DFT results

* Cu₆MnWSe₈ (space group No. 115), neutral Se-on-Cu antisite defect (Se_Cu) (site 2 of 3), 32-atom cell: r²SCAN+rVV10 net spin magnetic moment per cell 7 Bohr magnetons, largest atomic spin magnetic moment 3.852 Bohr magnetons
* orthorhombic SiS2 (space group Ibam), Bi substituting for Si, 1 in 16: optB86b-vdW net spin magnetic moment per cell 0.998 Bohr magnetons, largest atomic spin magnetic moment 0.232 Bohr magnetons
* Sb₂AsS₂ (space group No. 12), Sb-site Ni (Ni_Sb) (3-fold site), 1 in 12: r²SCAN net spin magnetic moment per cell 1 Bohr magnetons, largest atomic spin magnetic moment 0.636 Bohr magnetons
* SrCaZnPAs (space group No. 36), neutral Zn-on-P antisite defect (Zn_P), 30-atom cell: AM05 (remark: doubtful: a missing or small moment may come from starting with too little spin, or none) net spin magnetic moment per cell 0.000 Bohr magnetons, largest atomic spin magnetic moment 0.000 Bohr magnetons
* coesite (SiO₂) (space group No. 15), Si-site Li (Li_Si) (site 1 of 2), 1 in 8: r²SCAN net spin magnetic moment per cell 3 Bohr magnetons, largest atomic spin magnetic moment 0.682 Bohr magnetons
* mazorite (Ba₃P₂O₈), Ba-site Sc (Sc_Ba) (6-fold site), 8.33% Sc: PBEsol net spin magnetic moment per cell 1 Bohr magnetons
* AgAlTe2 (space group I-42d), Hg substituting for Ag, 1 in 8: r²SCAN (remark: doubtful) net spin magnetic moment per cell 0.500 Bohr magnetons, largest atomic spin magnetic moment 0.139 Bohr magnetons
* W₂CrTeO₁₂ (space group No. 1), neutral interstitial O (Oᵢ), 32-atom cell: r²SCAN+rVV10 net spin magnetic moment per cell 2 Bohr magnetons, largest atomic spin magnetic moment 0.781 Bohr magnetons
* BiN₉ (space group No. 2), N-site C (C_N) (site 1 of 9), 1 in 36: r²SCAN+D3(BJ) net spin magnetic moment per cell 1 Bohr magnetons, largest atomic spin magnetic moment 0.244 Bohr magnetons
* GaPOS₃ (space group No. 1), O-site Cl (Cl_O), 25% Cl: PBEsol+D3 net spin magnetic moment per cell 1 Bohr magnetons, largest atomic spin magnetic moment 0.346 Bohr magnetons
* NbVO₅ (space group No. 62), vanadium-site Mg (Mg_V), 1 in 4: BEEF-vdW net spin magnetic moment per cell 3.003 Bohr magnetons, largest atomic spin magnetic moment 0.804 Bohr magnetons
* Zn₂Mo₃O₈ (space group No. 186), Zn-site Mn (Mn_Zn) (6-fold site), 1 in 4: LDA net spin magnetic moment per cell 5 Bohr magnetons, largest atomic spin magnetic moment 4.683 Bohr magnetons
* Rb₅SrK₂Zn₄Ge₄ (space group No. 1), close pair: PBEsol (remark: doubtful) net spin magnetic moment per cell 0.135 Bohr magnetons, largest atomic spin magnetic moment 0.004 Bohr magnetons
* CaPbHf₂O₆ (space group No. 44), Ca-site Ag (Ag_Ca), 1 in 4: HSE06 (remark: doubtful) net spin magnetic moment per cell 1 Bohr magnetons
* anatase (TiO₂), Ti-site La (La_Ti), 1 in 10: r²SCAN net spin magnetic moment per cell 1 Bohr magnetons, largest atomic spin magnetic moment 0.202 Bohr magnetons
* SnZnSSe, Se-site Br (Br_Se) in a sheet, 25% Br: r²SCAN+rVV10 net spin magnetic moment per cell 1 Bohr magnetons, largest atomic spin magnetic moment 0.156 Bohr magnetons
* Hf₂ZrS₂Se₄ (space group No. 156), neutral S vacancy (V_S) (next to 3 Zr), 36-atom cell: rev-vdW-DF2 (remark: doubtful: the moment doesn't fit the electron count, so bands are partly filled on this k-mesh) net spin magnetic moment per cell 1.778 Bohr magnetons, largest atomic spin magnetic moment 0.252 Bohr magnetons
* ZrBrCl, Cl-site Se (Se_Cl) in a sheet, 12.5% Se: r²SCAN net spin magnetic moment per cell 1 Bohr magnetons, largest atomic spin magnetic moment 0.532 Bohr magnetons
* ordered Mg₀.₃₇₅Zn₀.₆₂₅S₀.₆₂₅Te₀.₃₇₅ (space group No. 156), S-site Sb (Sb_S) (site 5 of 5), 1 in 15: rVV10 (remark: doubtful: the moment doesn't fit the electron count, so bands are partly filled on this k-mesh) net spin magnetic moment per cell 0.688 Bohr magnetons, largest atomic spin magnetic moment 0.114 Bohr magnetons
* palmierite-type Ba₃Nb₂O₈ (space group No. 166), O-site Br (Br_O) (2-fold site), 1 in 16: r²SCAN net spin magnetic moment per cell 1 Bohr magnetons
* ordered Sn₀.₅Ge₂Si₀.₅N₄ (space group No. 82), neutral Ge vacancy (V_Ge), 28-atom cell: r²SCAN+D3(BJ)-ATM net spin magnetic moment per cell 4 Bohr magnetons, largest atomic spin magnetic moment 0.644 Bohr magnetons
* Cs₅F₄Cl (space group No. 12), neutral F vacancy (V_F) (site 1 of 2), 30-atom cell: r²SCAN net spin magnetic moment per cell 1 Bohr magnetons, largest atomic spin magnetic moment 0.024 Bohr magnetons
* HgZn5Te6 (space group R3), neutral Zn-on-Te antisite (site 2 of 4), 24-atom cell: r²SCAN (remark: doubtful: the moment doesn't fit the electron count, so bands are partly filled on this k-mesh) net spin magnetic moment per cell 0.667 Bohr magnetons, largest atomic spin magnetic moment 0.118 Bohr magnetons
* ordered WSe₁.₂₅Te₀.₇₅ (space group No. 156), Se-site P (P_Se) (site 3 of 5), 6.67% P: rev-vdW-DF2 (remark: doubtful) net spin magnetic moment per cell 0.441 Bohr magnetons, largest atomic spin magnetic moment 0.065 Bohr magnetons